At the LAK on r²SCAN geometries level, an O atom (bonded to 2 In, 1 Ga and 1 Zn; 3.39 Å from the defect) at an O vacancy holding two H (charge 0; as two H on metals; the missing O was bonded to 2 In, 1 Ga and 1 Zn; nearest metals Ga at 1.8 Å, In at 2.2 Å, In at 2.3 Å, Zn at 2.3 Å and In at 3.6 Å) in melt-quenched amorphous InGaZnO4 (quench rate 270 K/ps) (remark: such values missed their lab check; a learned potential made the glass) shows a ¹⁷O quadrupole coupling constant (C_Q) of 0.64 MHz.